compound, symmetry, case, theory, orientation-averaged phonon thermal conductivity at 300 K from r²SCAN Boltzmann transport calculations [W m-1 K-1], "lattice contribution to the thermal conductivity along the least conducting axis at 300 K, calculated by solving the BTE with the r²SCAN functional [W m-1 K-1]", anisotropy factor κ_lat(max)/κ_lat(min) at T = 300 K from the BTE with the r2SCAN meta-GGA, mean relative spectral width of the phonon modes at 300 K from Boltzmann transport theory at the r²SCAN level [%], "relative coherence contribution to the lattice thermal conductivity at 300 K (BTE, r2SCAN) [%]", direction-averaged lattice thermal conductivity κ_L for 20 nm grains at 300 K from dispersion-corrected r2SCAN [W m-1 K-1]
Ge₂Te₃, No. 12, "temperature: 300, grain: 20", Boltzmann equation in r2SCAN+rVV10, 0.56, 0.33, 2.07, 2.95, 13.14, 0.411